[LDA] Pd6SnTa [P4/mmm]: computed band-gap energy = 0.00 eV
[PET-OMAD-S (machine-learned potential)] Cd2MgS3 [I-4m2], +1.5% axial strain along [001] at fixed cross-section: E(ε) − E(0) = 1.135 meV per atom, axial stress under uniaxial loading (tensile positive) = 1.017 GPa
[GGA-PBEsol] BaCa3Zn2 [P4mm]: DOS within ~0.2 eV of E_F = 0.847 states/eV per atom, G_VRH = 15.30 GPa, polycrystalline Young's modulus (Hill) = 37.65 GPa, elastic stiffness c11 = 46.07 GPa, elastic stiffness c12 = 10.99 GPa, elastic stiffness c13 = 15.02 GPa
[r²SCAN] Cu2Ti3 [I4/mmm]: ρ_calc = 6.101 g/cm^3, average distance from each atom to its closest neighbor = 2.622 Å, cell length a = 3.079 Å, c-axis lattice parameter = 15.54 Å, mean distance d_avg of the 14 nearest atoms from the Ti site = 2.908 Å